Simulation summary

- La2Ag2Si3 [Cmcm]: r²SCAN V_zz at the Ag nucleus -2.69 ×10²¹ V/m², EFG asymmetry parameter η at the Ag site 0.25
- Rb2Cd3O4 [C2/c]: r²SCAN V_zz at the Rb nucleus -5.20 ×10²¹ V/m², EFG asymmetry parameter η at the Rb site 0.87, magnitude of the Rb quadrupole coupling constant 16.8 MHz, frequency of the uppermost Rb NQR line 9.40 MHz
- InAg₂Ba [R3̄m, no. 166]: r²SCAN V_zz at the In nucleus 7.93 ×10²¹ V/m², EFG asymmetry parameter η at the In site 0.00, magnitude of the In quadrupole coupling constant 148 MHz, frequency of the uppermost In NQR line 24.7 MHz
- Ni₇Ta₂ [C2/m, no. 12]: r²SCAN V_zz at the Ta nucleus -5.79 ×10²¹ V/m², EFG asymmetry parameter η at the Ta site 0.95, magnitude of the Ta quadrupole coupling constant 444 MHz, frequency of the uppermost Ta NQR line 85.9 MHz